Computed values

Crystal; Space group; Functional; Result
O6 Ta3 Ti1; R-3; r2SCAN+U; "distance between the nearest titanium and oxygen atoms 1.87 Å; distance between the nearest tantalum and oxygen atoms 2.04 Å"
C2 Ga1 V3; P63/mmc; r²SCAN; "distance between the nearest vanadium and carbon atoms 1.99 Å; distance between the nearest vanadium and gallium atoms 2.70 Å"
wurtzite BP; P63mc; r²SCAN; distance between the nearest boron and phosphorus atoms 1.96 Å
SrGa2O4; P21/c; r²SCAN; "distance between the nearest gallium and oxygen atoms 1.83 Å; distance between the nearest strontium and oxygen atoms 2.46 Å"
Heusler Co2MnGe; -; r²SCAN; "distance between the nearest cobalt and germanium atoms 2.46 Å; distance between the nearest cobalt and manganese atoms 2.46 Å"
C5H6N3NaO7; P21/m; r2SCAN+rVV10; distance between the nearest sodium and oxygen atoms 2.34 Å
pekovite (SrSi2B2O8); -; r²SCAN; "distance between the nearest boron and oxygen atoms 1.45 Å; distance between the nearest silicon and oxygen atoms 1.62 Å; distance between the nearest strontium and oxygen atoms 2.51 Å"
InAl7N8; Cm; r²SCAN; "distance between the nearest aluminum and nitrogen atoms 1.86 Å; distance between the nearest indium and nitrogen atoms 2.08 Å"
CaV2O6; C2/m; r²SCAN; "distance between the nearest vanadium and oxygen atoms 1.62 Å; distance between the nearest calcium and oxygen atoms 2.33 Å"
LaMo2SbO9; C2/c; r²SCAN; "distance between the nearest molybdenum and oxygen atoms 1.74 Å; distance between the nearest antimony and oxygen atoms 1.99 Å; distance between the nearest lanthanum and oxygen atoms 2.45 Å"
Ga4 O8 Ti1; C2/m; r²SCAN; "distance between the nearest gallium and oxygen atoms 1.82 Å; distance between the nearest titanium and oxygen atoms 1.92 Å"
La4 N1 Ru1; C2/m; r2SCAN+rVV10; "distance between the nearest lanthanum and nitrogen atoms 2.47 Å; distance between the nearest lanthanum and ruthenium atoms 2.69 Å"